| Formula | Space group | Method | Remark | Calculated band gap [eV] |
|---|---|---|---|---|
| C14H11BrO2S | P2_1 | HSE | - | 2.85 |
| CsPbBr3 | P4/mbm | HSE | - | 2.37 |
| SrLa2Fe2O7 | I4mm | HSE | - | 3.64 |
| Rb2UF8 | Imm2 | HSE | - | 4.64 |
| Na2SrPbBr6 | R3 | HSE | - | 4.78 |
| PbHg2ZnF8 | P2/m | HSE | - | 3.61 |
| Ca2NiAuN | P4/mmm | HSE | - | 0.00 |
| MoRh6Pd | P4/mmm | r²SCAN | - | 0.00 |
| Rb3InH6 | Cmc2_1 | HSE | - | 3.78 |
| Mg2Pd5Cu | Pbam | r²SCAN | - | 0.00 |
| C18H14BrN3O2S | P-1 | HSE | - | 3.14 |
| Sc6SbAs5 | C2/m | HSE | - | 0.00 |
| PrNiP | P6_3/mmc | HSE | 4f levels left out | 0.00 |
| Sr2CmSbO6 | P2_1/c | r²SCAN | - | 3.02 |
| P2TeS8 | C2/m | HSE | - | 1.69 |
| Sr2N2I | C2/c | HSE | - | 0.90 |